Calculated properties

Compound; Space group; System; Functional; Remark; Result
H absorbed interstitially just under the (10-10) surface of Ru; -; the most weakly bound atom of an adsorbed layer of 14.4 H atoms/nm² (10 per cell), with the others left on the surface, most stable site 2.15 to 4.3 Å deep; rev-vdW-DF2; -; "vibrational frequency of H in the fixed host (lowest of three modes) 831 cm⁻¹; vibrational frequency of H in the fixed host (middle of three modes) 949 cm⁻¹; vibrational frequency of H in the fixed host (highest of three modes) 974 cm⁻¹"
amorphous InGaO_x (In/Ga = 2/1); -; "O atom (neighbours Ga at 1.88 Å (which has 5 O), In at 2.07 Å (5 O), In at 2.22 Å (6 O); 3.53 Å from the defect) at an O vacancy (charge +2; the missing O was bonded to 2 In and 1 Ga; nearest metals Ga at 2.6 Å, In at 2.6 Å, In at 2.8 Å, In at 3.2 Å and In at 3.4 Å)"; LAK on r2SCAN geometries; "such values missed their lab check; a learned potential made the glass; includes a lasting rearrangement of the glass"; "quadrupole coupling C_Q of ¹⁷O 4.30 MHz; field-gradient asymmetry η 0.56"
amorphous indium gallium zinc oxide with an atomic ratio of In:Ga:Zn = 2:1:3; -; "O atom (neighbours Ga at 1.91 Å (which has 4 O), Zn at 1.96 Å (4 O), Zn at 2.04 Å (4 O), Zn at 2.07 Å (4 O); 2.21 Å from the defect) at an O vacancy (charge +2; the missing O was bonded to 2 Ga and 2 Zn; nearest metals Ga at 2.1 Å, Zn at 2.2 Å, Zn at 2.4 Å, Ga at 2.4 Å and Zn at 3.2 Å)"; LAK ΔSCF on r2SCAN geometries; "not checked against measurements; a learned potential made the glass; without the cell's charged background, about 0.2 eV higher per unit of positive charge"; core-level O 1s binding-energy shift (relative to its element's mean in the defect-free film) 0.42 eV
CH3CH2I(ads) on Rh(111) with an initial acetylacetonate coverage of 1.9 per nm²; -; 1.57 nm² cell, acac: acetylacetonate; rev-vdW-DF2; this method missed its lab check on clean surfaces; adsorption energy (negative if bound) -1.14 eV
TaN; #189; Al diffusion by exchange with a vacancy, on Ta's site, paired with a vacancy of Ta; RPBE on r2SCAN geometries; "the same calculation in r2SCAN missed its lab check; may not be converged with the cell's size"; activation energy of diffusion at a fixed vacancy concentration 3.79 eV
gas-phase ligand exchange between ReF6 and SiH2I2 to form ReF5I and SiH2FI; -; -; PW6B95-D3(BJ)//ωB97X-D3(BJ); "not checked against measurements; strong spin-orbit coupling is left out"; activation enthalpy at 298 K (from separated reactants, doublet path) 83.4 kJ/mol
monolayer Pb2STe in the SnS structure, Pb and S on top, Pb and Te at the bottom; -; relaxed from a polar start; DFT (PBEsol); not checked against measurements; "lattice constant along the armchair axis 4.516 Å; lattice constant along the zigzag axis 4.370 Å; thickness between its outer atomic planes 2.98 Å; polar displacement of the metals along the armchair axis 0.241 Å; in-plane 2D polarization 163 pC/m; electrostatic potential step (vacuum above minus below) 0.203 V"
monoclinic HfO2; #14; Sn–H complex (Sn(Hf)–H(i)), net spin 0 μB at charge -1 and 1 μB at charge -2, in a metastable form at charge -2; r2SCAN + one-dimensional multiphonon theory with HSE06 coupling; "one charge is never the lowest (negative U); the pair isn't bound at some charges; such values missed their lab check badly, and real capture can be far faster"; direct multiphonon capture cross-section at 300 K (electron capture at charge -1) 7.7e-19 cm²